At the PBEsol level, Mo5Sc (space group Cmmm, orthorhombic) shows a density of states within about 0.2 eV of the Fermi level of 0.592 states/eV per atom, a shear modulus (Hill average) of 98.79 GPa, a Young's modulus (Hill average) of 257.8 GPa, a Poisson's ratio (Hill average) of 0.304, a longitudinal speed of sound in a polycrystal of 6.186 km/s and a transverse speed of sound in a polycrystal of 3.280 km/s.
According to r2SCAN, the (110) surface of MoPt4 (space group I4/mmm) (7.7 Å film) has a density of states within about 0.2 eV of the Fermi level of 1.003 states/eV per atom.
According to r2SCAN, the (001) AsCu5Pt6 surface (space group Immm, orthorhombic) (17.6-Å-thick slab) has a density of states within about 0.2 eV of the Fermi level of 0.439 states/eV per atom.
At the HSE06 level, OSc3Sn (space group P4/mbm, tetragonal) shows a density of states within about 0.2 eV of the Fermi level of 0.420 states/eV per atom.